Computed values

RPA, on RPBE's structures gives the (0001) surface of Pd4Ag3Hg (space group R-3m) (sites: 1) a ΔE_O* (RPA) of 1.35 eV, a RPA adsorption energy of OH of 0.57 eV and an atomic oxygen adsorption energy minus OH adsorption energy within the random-phase approximation (RPA) of 0.78 eV. RPA, on RPBE's structures predicts that a (101)-oriented surface of tetragonal Pt4Cu3Ga (space group I4/mmm) (sites: 1) has a ΔE_O* (RPA) of 0.96 eV, a RPA adsorption energy of OH of 0.13 eV and an atomic oxygen adsorption energy minus OH adsorption energy within the random-phase approximation (RPA) of 0.83 eV. RPA, on RPBE's structures predicts that a (101)-oriented surface of orthorhombic palladium diarsenide (space group Pnnm) (sites: 1) has a ΔE_O* (RPA) of 1.47 eV, a RPA adsorption energy of OH of 0.28 eV and an atomic oxygen adsorption energy minus OH adsorption energy within the random-phase approximation (RPA) of 1.20 eV. RPA, on RPBE's structures predicts that a (100)-oriented surface of α-RhBi2 (sites: 1) has a ΔE_O* (RPA) of 1.33 eV, a RPA adsorption energy of OH of 0.56 eV and an atomic oxygen adsorption energy minus OH adsorption energy within the random-phase approximation (RPA) of 0.77 eV.